First-principles data

Within optB88-vdW//rev-vdW-DF2, the reaction Ir(EtCp)(chd)(g) + 9/2 CH3CH2OH(g) → Ir(s) + 9/2 CH3CHO(g) + 13/2 C2H4(g) (chd: 1,3-cyclohexadiene) (remark: this method missed its lab check, putting depositions too far uphill) is found to have a reaction energy from total electronic energies of 4.64 eV, a ΔG_rxn (200 °C, each gas at 1 bar) of -0.78 eV, a ΔG_rxn (300 °C, each gas at 1 bar) of -1.75 eV and a ΔG_rxn (400 °C, each gas at 1 bar) of -2.71 eV. Within r2SCAN+rVV10//rev-vdW-DF2, the reaction Ru(PhEt)(chd)(g) + 5 CH3CH(CH3)OH(g) → Ru(s) + 5 CH3C(CH3)O(g) + 7 C2H4(g) (PhEt: ethylbenzene, chd: 1,3-cyclohexadiene) (remark: this method missed its lab check, putting depositions too far uphill) is found to have a reaction energy from total electronic energies of 5.93 eV, a ΔG_rxn (200 °C, each gas at 1 bar) of -0.17 eV, a ΔG_rxn (300 °C, each gas at 1 bar) of -1.28 eV and a ΔG_rxn (400 °C, each gas at 1 bar) of -2.38 eV. the reaction 5/2 [AlCl3]2(g) + TiF4(g) + 13/2 H2(g) → Al3Ti(s) + 2 AlClF2(g) + 13 HCl(g) was studied in RPBE//rev-vdW-DF2 (remark: this method missed its lab check, putting depositions too far uphill), where its reaction energy from total electronic energies equals 14.23 eV, its ΔG_rxn (200 °C, each gas at 1 bar) equals 10.51 eV, its ΔG_rxn (300 °C, each gas at 1 bar) equals 9.75 eV and its ΔG_rxn (400 °C, each gas at 1 bar) equals 9.00 eV. Within RPBE//rev-vdW-DF2, the reaction MoH2Cp2(g) + 5/6 (CH3)3CNH2(g) → Mo(s) + 7/3 cyclo[CH2CH2CH2CHCH](g) + 5/6 CH3CN(g) (remark: this method missed its lab check, putting depositions too far uphill) is found to have a reaction energy from total electronic energies of -0.45 eV, a ΔG_rxn (200 °C, each gas at 1 bar) of -1.50 eV, a ΔG_rxn (300 °C, each gas at 1 bar) of -1.73 eV and a ΔG_rxn (400 °C, each gas at 1 bar) of -1.96 eV. the reaction Ru(Me-amd)2(CO)2(g) + 6 Al(CH3CH(CH2)CH3)3(g) → RuAl6(s) + 6 CH3CH(CH3)CH3(g) + 25/2 CH3C(CH2)CH3(g) + 2 CH3CHNCH3(g) + 2 CO(g) + 2 NH3(g) (Me-amd: N,N'-dimethylacetamidinate) was studied in rev-vdW-DF2 (remark: this method missed its lab check, putting depositions too far uphill), where its reaction energy from total electronic energies equals 2.76 eV, its ΔG_rxn (200 °C, each gas at 1 bar) equals -10.85 eV, its ΔG_rxn (300 °C, each gas at 1 bar) equals -13.49 eV and its ΔG_rxn (400 °C, each gas at 1 bar) equals -16.09 eV. Within RPBE//rev-vdW-DF2, the reaction Ni(acac)2(g) + Si2H6(g) → NiSi2(s) + 3 C2H2(g) + 4 CO(g) + 7 H2(g) (acac: acetylacetonate) (remark: this method missed its lab check, putting depositions too far uphill) is found to have a reaction energy from total electronic energies of 10.55 eV, a ΔG_rxn (200 °C, each gas at 1 bar) of 1.09 eV, a ΔG_rxn (300 °C, each gas at 1 bar) of -0.57 eV and a ΔG_rxn (400 °C, each gas at 1 bar) of -2.24 eV. the reaction 3/4 TiSi2(s) + SiHCl3(g) → 5/2 Si(s) + 3/4 TiCl4(g) + 1/2 H2(g) was studied in rev-vdW-DF2 (remark: this method missed its lab check, putting depositions too far uphill), where its reaction energy from total electronic energies equals -0.21 eV, its ΔG_rxn (200 °C, each gas at 1 bar) equals -0.34 eV, its ΔG_rxn (300 °C, each gas at 1 bar) equals -0.36 eV and its ΔG_rxn (400 °C, each gas at 1 bar) equals -0.38 eV. Within r2SCAN+rVV10//rev-vdW-DF2, the reaction Sc(N(CH3)2)3(g) + 6 [AlH(CH3)2]2(g) → Al3Sc(s) + 9 Al(CH3)3(g) + 3 HCN(g) + 9 H2(g) (remark: this method missed its lab check, putting depositions too far uphill) is found to have a reaction energy from total electronic energies of 9.85 eV, a ΔG_rxn (200 °C, each gas at 1 bar) of -1.15 eV, a ΔG_rxn (300 °C, each gas at 1 bar) of -3.14 eV and a ΔG_rxn (400 °C, each gas at 1 bar) of -5.14 eV. Within rev-vdW-DF2, the reaction 3 Mo(N(CH3)2)4(g) + SiCl4(g) → Mo3Si(s) + 12 CH3NCH2(g) + 4 H2(g) + 4 HCl(g) (remark: this method missed its lab check, putting depositions too far uphill) is found to have a reaction energy from total electronic energies of 11.39 eV, a ΔG_rxn (200 °C, each gas at 1 bar) of -1.93 eV, a ΔG_rxn (300 °C, each gas at 1 bar) of -4.28 eV and a ΔG_rxn (400 °C, each gas at 1 bar) of -6.65 eV. Within optB88-vdW//rev-vdW-DF2, the reaction Rh(Me-amd)(CO)2(g) + 2 SiH2I2(g) → RhSi(s) + SiI4(g) + CH3CHNCH3(g) + HCN(g) + 2 CO(g) + 5/2 H2(g) (Me-amd: N,N'-dimethylacetamidinate) (remark: this method missed its lab check, putting depositions too far uphill) is found to have a reaction energy from total electronic energies of 1.29 eV, a ΔG_rxn (200 °C, each gas at 1 bar) of -1.78 eV, a ΔG_rxn (300 °C, each gas at 1 bar) of -2.34 eV and a ΔG_rxn (400 °C, each gas at 1 bar) of -2.89 eV. Within optB88-vdW//rev-vdW-DF2, the reaction HCOOH(g) → 3/4 CO2(g) + 1/4 CH4(g) + 1/2 H2O(g) (remark: not checked against measurements) is found to have a reaction energy from total electronic energies of -0.50 eV, a ΔG_rxn (200 °C, each gas at 1 bar) of -0.80 eV, a ΔG_rxn (300 °C, each gas at 1 bar) of -0.86 eV and a ΔG_rxn (400 °C, each gas at 1 bar) of -0.92 eV. Within r2SCAN+rVV10//rev-vdW-DF2, the reaction Al(C2H5)3(g) → 1/4 Al4C3(s) + 3/2 C(s) + 15/4 CH4(g) (remark: this method missed its lab check, putting depositions too far uphill) is found to have a reaction energy from total electronic energies of -2.67 eV, a ΔG_rxn (200 °C, each gas at 1 bar) of -4.17 eV, a ΔG_rxn (300 °C, each gas at 1 bar) of -4.44 eV and a ΔG_rxn (400 °C, each gas at 1 bar) of -4.70 eV. Within RPBE//rev-vdW-DF2, the reaction TiCl4(g) + 7/3 Al(CH3)3(g) + 7/2 H2(g) → TiAl(s) + 4/3 AlCl3(g) + 7 CH4(g) (remark: this method missed its lab check, putting depositions too far uphill) is found to have a reaction energy from total electronic energies of -4.90 eV, a ΔG_rxn (200 °C, each gas at 1 bar) of -4.57 eV, a ΔG_rxn (300 °C, each gas at 1 bar) of -4.62 eV and a ΔG_rxn (400 °C, each gas at 1 bar) of -4.64 eV. Within rev-vdW-DF2, the reaction 2 Ni(PF3)4(g) + SiCl4(g) + 2 H2(g) → Ni2Si(s) + 8 PF3(g) + 4 HCl(g) (remark: this method missed its lab check, putting depositions too far uphill) is found to have a reaction energy from total electronic energies of 5.15 eV, a ΔG_rxn (200 °C, each gas at 1 bar) of -0.68 eV, a ΔG_rxn (300 °C, each gas at 1 bar) of -1.78 eV and a ΔG_rxn (400 °C, each gas at 1 bar) of -2.86 eV. Within RPBE//rev-vdW-DF2, the reaction Rh(acac)(CO)2(g) + 27/4 O2(g) → Rh(s) + 7 CO2(g) + 7/2 H2O(g) (acac: acetylacetonate) (remark: this method missed its lab check, putting depositions too far uphill) is found to have a reaction energy from total electronic energies of -28.14 eV, a ΔG_rxn (200 °C, each gas at 1 bar) of -29.50 eV, a ΔG_rxn (300 °C, each gas at 1 bar) of -29.81 eV and a ΔG_rxn (400 °C, each gas at 1 bar) of -30.11 eV. the reaction 1/2 IrAl(s) + Al(CH3CH(CH2)CH3)3(g) → 1/2 IrAl3(s) + 21/4 C(s) + 27/4 CH4(g) was studied in optB88-vdW//rev-vdW-DF2 (remark: this method missed its lab check, putting depositions too far uphill), where its reaction energy from total electronic energies equals -2.94 eV, its ΔG_rxn (200 °C, each gas at 1 bar) equals -6.82 eV, its ΔG_rxn (300 °C, each gas at 1 bar) equals -7.54 eV and its ΔG_rxn (400 °C, each gas at 1 bar) equals -8.23 eV.